Fe₂GeMn [P4/mmm] was studied in DFT (r2SCAN), where its atomic volume equals 12.3 Å³/atom.

germanium monoarsenide [P6₃/m] was studied in DFT (r2SCAN), where its modulus of rigidity (G) equals 9 GPa and its E-modulus equals 23 GPa.